{"compound": "Ga4PtPd2Ba", "space_group": "No. 166", "method": "r²SCAN", "PDOS(E_F) of barium 5d orbitals per eV per atom of Ba": 0.36, "PDOS(E_F) of palladium 4d orbitals per eV per atom of Pd": 0.21, "PDOS(E_F) of platinum 5d orbitals per eV per atom of Pt": 0.23, "PDOS(E_F) of gallium 4s orbitals per eV per atom of Ga": 0.063, "PDOS(E_F) of gallium 4p orbitals per eV per atom of Ga": 0.27}
{"compound": "Sn3Pd4Sr2As", "space_group": "No. 115", "method": "r²SCAN", "PDOS(E_F) of strontium 4d orbitals per eV per atom of Sr": 0.38, "PDOS(E_F) of palladium 4d orbitals per eV per atom of Pd": 0.26, "PDOS(E_F) of tin 5s orbitals per eV per atom of Sn": 0.060, "PDOS(E_F) of tin 5p orbitals per eV per atom of Sn": 0.58, "PDOS(E_F) of arsenic 4s orbitals per eV per atom of As": 0.051, "PDOS(E_F) of arsenic 4p orbitals per eV per atom of As": 0.33}
{"compound": "In3ZnRh3", "space_group": "No. 166", "method": "r²SCAN", "PDOS(E_F) of rhodium 4d orbitals per eV per atom of Rh": 0.51, "PDOS(E_F) of zinc 3d orbitals per eV per atom of Zn": 0.007, "PDOS(E_F) of indium 5s orbitals per eV per atom of In": 0.033, "PDOS(E_F) of indium 5p orbitals per eV per atom of In": 0.29}
{"compound": "Zn4Ni4Y3", "space_group": "No. 71", "method": "r²SCAN", "PDOS(E_F) of yttrium 4d orbitals per eV per atom of Y": 0.67, "PDOS(E_F) of nickel 3d orbitals per eV per atom of Ni": 0.38, "PDOS(E_F) of zinc 3d orbitals per eV per atom of Zn": 0.009}